Calculated properties

GaAs (space group F-43m), Frank partial of interstitial type, Burgers vector 1/3⟨111⟩, line along ⟨110⟩, fault plane (111), core structure: 5/7 ring, with every atom fourfold, dipole array with cores 20 Å apart by DFT (r2SCAN) (remark: not checked against measurements) => minimum Voronoi atomic volume deviation from the bulk value in the Ga dislocation core -10.3 %, most positive relative deviation of an atom's Voronoi cell volume from its bulk value at the Ga core 10.9 %
BAs (space group F-43m), Frank partial of interstitial type, Burgers vector 1/3⟨111⟩, line along ⟨110⟩, fault plane (111), lowest core structure found, dipole array with cores 17 Å apart by DFT (r2SCAN) (remark: not checked against measurements) => minimum Voronoi atomic volume deviation from the bulk value in the As dislocation core -12.7 %, most positive relative deviation of an atom's Voronoi cell volume from its bulk value at the As core 18.9 %
GaSb (space group #216), Frank partial at the edge of an interstitial-type faulted loop, b = 1/3⟨111⟩, ξ = ⟨110⟩, SF plane (111), best core geometry from the search, dipole configuration under periodic boundary conditions, core spacing 22 Å by DFT (r2SCAN) (remark: not checked against measurements) => minimum Voronoi atomic volume deviation from the bulk value in the Sb dislocation core -10.9 %, most positive relative deviation of an atom's Voronoi cell volume from its bulk value at the Sb core 11.2 %
Ge (space group #227), 60° perfect dislocation, Burgers vector 1/2⟨110⟩, line along ⟨110⟩, glide plane (111), core structure: glide set, with a 5/7 ring and a single period, dipole array with cores 20 Å apart by DFT (r2SCAN) (remark: not checked against measurements) => minimum relative change in atomic Voronoi volume at the dislocation core, relative to bulk -7.7 %, maximum change in atomic Voronoi volume relative to bulk at the dislocation core 13.7 %